## freestanding Hf0.5Zr0.5O2 membrane with (011) faces and 8 cation layers, derived from the polar oIII polymorph (Pca2_1), polar c axis, alternating Hf/Zr planes, 2 × (F⁻ added to the positive face, O → F on the negative face) per 37 Å² surface cell
r²SCAN+rVV10 results
remark: not checked against measurements; it may have no barrier to the lower form; only metastable
mean cation Bader charge in cation layer 7 (counted from the polarization's positive face): 2.68 e
mean cation Bader charge in cation layer 8 (counted from the polarization's positive face): 2.61 e